First-principles data

Calculations on a neutral vacant P site (site 2 of 2) in Sc$_{8}$P$_{3}$S$_{4}$ (#12) (supercell size: 30 atoms, reference: pure elements) with MACE-MPA-0 (machine-learned potential) yield a ΔE$_{f}$ of 3.38 eV.
Calculations on the (110) surface plane of Ti$_{4}$IrCu (#123) (6.4 Å slab) with r2SCAN+SOC yield a specific surface energy of 2.19 J/m2.
With HISS, we obtain for Sr$_{2}$CdAs$_{2}$ (#36) a calculated largest E$_{g}$ near the Fermi energy of 1.532 eV and a calculated E$_{LUMO}$ − E$_{HOMO}$ of 1.532 eV.
Calculations on the (100) surface of Rb2UO4 (I4/mmm) (8.7 Å film) with HSE06 yield an E$_{vac}$ − E$_{CBM}$ of 1.21 eV.
With r²SCAN, we obtain for a substitutional Ge impurity at the C site (site 6 of 6) in Ta$_{2}$NbSi$_{3}$C$_{6}$ (#156) (1 out of 24) an electronic density of states near the Fermi level (within about 0.4 eV) of 0.207 states/eV per atom.
Calculations on Ag3O (P-31m) with r²SCAN yield an electronic density of states near the Fermi level (within about 0.4 eV) of 0.165 states/eV per atom.
Calculations on SrLaAgSTe$_{2}$ (#63) with PET-MAD-S 1.6+D3(BJ) (machine-learned potential) yield a wavenumber of the lowest-lying optical phonon at the Brillouin zone centre (negative if imaginary) of 51.20 1/cm.
Calculations on the (10$\bar{1}$0) surface plane of YPd$_{2}$Si (#194) (11.0 Å slab) with AM05 (remark: doubtful: it includes the strain energy of another functional's geometry) yield a specific surface energy of 1.87 J/m2.
With r²SCAN, we obtain for LaCo (#194) an electronic density of states near the Fermi level (within about 0.4 eV) of 0.600 states/eV per atom, an electron spin polarization in an energy window around E$_{F}$ of 11.38 % and a largest atomic spin magnetic moment of 1.063 μ_B.
Calculations on PbCdSnS$_{3}$ (#156) with r2SCAN+rVV10 yield a calculated smallest valence-to-conduction band gap at the same k-point of 0.667 eV.
With PET-MAD-S 1.6 (machine-learned potential), we obtain for Mo$_{4}$Rh$_{5}$Zn (#123) a wavenumber of the lowest-lying optical phonon at the Brillouin zone centre (negative if imaginary) of 57.66 1/cm.
With r²SCAN, we obtain for a substitutional Fe impurity at the Co site in ScCoTiSi$_{2}$ (#12) (1 out of 6) a cell length a of 9.528 Å, a cell parameter along the b axis of 3.882 Å, a c-axis length of 9.190 Å, an average distance from the dopant site to its 4 nearest neighbors of 2.260 Å and a change in cell volume per atom of 0.121 %.
Calculations on Cs3GeF7 (P4/mbm) with LDA yield a calculated largest E$_{g}$ near the Fermi energy of 4.597 eV and a calculated E$_{LUMO}$ − E$_{HOMO}$ of 4.597 eV.
Calculations on a substitutional Zn impurity at the vanadium site in TaVO$_{5}$ (#62) (1 out of 4) with DD-r2SCANH yield a calculated E$_{LUMO}$ − E$_{HOMO}$ of 0.000 eV, a M$_{tot}$ per cell of 3 μ_B and a largest atomic spin magnetic moment of 1.072 μ_B.
Calculations on a neutral vacant Ir site in Hf$_{3}$Ir$_{2}$Au$_{3}$ (#189) (supercell size: 24 atoms, reference: pure elements) with r2SCAN+D3(BJ) (remark: doubtful) yield a ΔE$_{f}$ of 2.11 eV.
With HSE12s, we obtain for the (100) surface of GdScGe (I4/mmm) (4.2 Å film) (remark: doubtful: it includes the strain energy of another functional's geometry) a specific surface energy of 1.20 J/m2.
With LDA, we obtain for the (100) surface plane of KSnH (#40) (14.0 Å slab) an E$_{vac}$ − E$_{CBM}$ of 2.83 eV.
With r²SCAN, we obtain for the (100) surface plane of La$_{3}$AuAg$_{3}$ (#44) (9.3 Å slab) a mean distance to the closest neighbouring atom of 2.937 Å, a separation of the film's two opposite outermost atomic planes of 7.779 Å and a smallest interatomic separation of 2.737 Å.
With HSE06, we obtain for the (100) surface plane of LaGaAl$_{3}$ (#107) (6.4 Å slab) an electronic density of states near the Fermi level (within about 0.2 eV) of 0.216 states/eV per atom.
Calculations on Bi substituting for Sb in Ti6CSb (R-3) (1 in 4) with LDA yield an electronic density of states near the Fermi level (within about 0.4 eV) of 0.874 states/eV per atom.
Calculations on La substituting for Ca in Ca2Pt7GaSi3 (I-4m2) (1 in 4) with r2SCAN+SOC (remark: doubtful: it includes the strain energy of another functional's geometry) yield a substitutional energy of -0.51 eV.
Calculations on Pb$_{7}$S$_{3}$Se$_{4}$ (#12) with r2SCAN+rVV10 yield a calculated energy gap of 0.56 eV.
Calculations on the (001) surface of ScAu3 (Pmmn) (10.0 Å film) with LDA (VWN) yield an electronic density of states near the Fermi level (within about 0.2 eV) of 0.464 states/eV per atom.
With PET-OMat-S (machine-learned potential), we obtain for a neutral Mn-on-vanadium antisite in TaVMn$_{2}$Ir$_{2}$Al$_{2}$ (#115) (supercell size: 32 atoms, reference: pure elements) a ΔE$_{f}$ of 0.60 eV.